Simulation summary

Task: estimate the PBEsol result for Bi substituting for Te in BeTe in F-43m (1 in 16) (remark: doubtful).
Answer: substitutional energy 2.20 eV

Task: estimate the AM05 result for Bi substituting for Sn (site 1 of 3) in SiSn in P3m1 (1 in 12).
Answer: substitutional energy 0.99 eV